Simulation summary

| crystal | symmetry | case | functional | result | experiment |
|---|---|---|---|---|---|
| Cu2MgO4 | P2/m, #10 | - | DFT-r2SCAN | average volume per atom 10.0 Å³ per atom | - |
| PmMg12Cd2SnBi9 | P-1 | no spin | DFT-r2SCAN | formation energy per atom -0.30 eV atom⁻¹ | - |
| BI3 | P6_3/m, #176 | - | DFT-r2SCAN | magnetic moment 0.00 Bohr magnetons per atom | - |
| NiO(OH) | Cm, #8 | - | r2SCAN+U | largest local moment 1.01 Bohr magnetons; Js 0.35 T; ferromagnetic stabilization energy relative to the lowest competing magnetic order 3 meV per magnetic atom | - |
| HfIrPt2 | R-3m, #166 | - | DFT-r2SCAN | magnetic moment 0.00 Bohr magnetons per atom | - |
| ZrCu4In | F-43m, #216 | - | DFT-PBE | calculated density 8.48 g/cm^3; decomposition energy (negative if stable) 24 meV/atom; cohesive energy (E_coh) 3.90 eV atom⁻¹; density of states at the Fermi level 0.62 per eV per atom | - |
| Ba(OH)Cl·H2O | P2_1/m, #11 | - | DFT-HSE06 | calculated band gap 5.79 eV | - |
| Tl2InGaTe4 | I-42m, #121 | - | DFT-HSE06 | average volume per atom 32.9 Å³ per atom | - |
| BaNi2P2 | I4/mmm, #139 | - | DFT-r2SCAN | calculated band gap 0.00 eV | band gap = 0 eV (122 type, a metal, no gap) |
| YCoNi4Si3 | Cmcm | - | DFT-r2SCAN | formation energy per atom -0.63 eV atom⁻¹ | - |
| CuZn2Mn3O8 | C2/m, #12 | - | DFT-r2SCAN | formation energy per atom -1.75 eV atom⁻¹ | - |
| Fe5Ti3O12 | P1, #1 | - | r2SCAN+U | magnetic moment 0.00 Bohr magnetons per atom | - |
| Rb2Mn3Te4 | Ibam, #72 | - | DFT-r2SCAN | largest local moment 4.33 Bohr magnetons; Js 0.00 T; ferromagnetic stabilization energy relative to the lowest competing magnetic order -205 meV per magnetic atom | - |
| InGeTe3 | P-31m | - | r2SCAN+rVV10 | −ΔE_rxn for O2 uptake 5.46 eV per molecule; O2 uptake by weight in the first reaction step 5.6 % | - |
| TaW3SiP | C2, #5 | - | DFT-r2SCAN | shear modulus G 129 GPa; Young's modulus of elasticity 335 GPa | - |
| Li5Au4O8F | C2/m, #12 | - | DFT-r2SCAN | average volume per atom 11.1 Å³ per atom | - |